First-principles data

compound & space group & theory & B0 [GPa] & measured \\
\hline
Zr & Cmcm & DFT (r2SCAN) & 93 & Zr (P63/mmc): bulk modulus 94.7 GPa (300 K, isothermal) \\
BaMg2O3 & Immm & DFT (r2SCAN) & 117 & - \\